formula; symmetry; case; functional; electron work function [eV]; measured
Ni2Ge; Pnma; (101) surface, ending in Ge over Ni and 2 Ni; r2SCAN meta-GGA; 4.84; -
Lu2BiO2(001) slab; I4/mmm, tetragonal; terminated by a half layer of Bi, with Lu beneath; r2SCAN meta-GGA; 5.33; -
antiperovskite Co3AlC(110) slab; -; terminated by a half layer of Co, with CoAlC beneath; r2SCAN meta-GGA; 4.49; -
2H-gold(10-10) slab; -; Au-terminated, with Au beneath; r2SCAN meta-GGA; 5.17; Au (phase not stated): work function 5.1 eV (measured in UHV)
CaHf2Rh3(100) slab; P4/mmm, tetragonal; terminated by a half layer of CaHf2, with 3 Rh beneath; r2SCAN meta-GGA; 2.72; -
Ho6Co2Al(101) slab; Immm, orthorhombic; terminated by a half layer of Al, with Co beneath; r2SCAN meta-GGA; 3.63; -
MoCo3Al2(001) slab; P4/mmm, tetragonal; Al-terminated, with Co beneath; r2SCAN meta-GGA; 4.09; -
SrAu3Ga4; P4/mmm; (001) surface, ending in Sr over Au; r2SCAN meta-GGA; 2.42; -
LuCo2Ge2(101) slab; I4/mmm, tetragonal; Lu-terminated, with Co beneath; r2SCAN meta-GGA; 2.96; -
La2Pd4InGa(10-12) slab; P-3m1, trigonal; Pd-terminated, with LaPd beneath; r2SCAN meta-GGA; 3.54; -
Hf2Ge(110) slab; I4/mcm, tetragonal; Hf-terminated, with 2 Ge beneath; r2SCAN meta-GGA; 3.26; -
Sc6Al2O; Fm-3m; (110) surface, ending in Sc (out of 4 Sc) over Sc2Al2O; r2SCAN meta-GGA; 3.21; -
C45H27EuO6(01-1) slab; P1, triclinic; H-terminated, with H (out of H2C), 2 C (out of 3 C), H, 2 C, H2C (out of H3C) and 2 C beneath; r2SCAN+rVV10; 4.30; -
Y5ZrN6(010) slab; C2/m, monoclinic; Y2N2-terminated, with YZrN2 beneath; r2SCAN meta-GGA; 2.80; -
Mn2Sb3Te(101) slab; Pm, monoclinic; terminated by a half layer of Te, with Sb beneath; r2SCAN meta-GGA; 4.76; -
TbRhIn5; P4/mmm; (112) surface, ending in 2 In over TbRhIn; r2SCAN meta-GGA; 4.21; -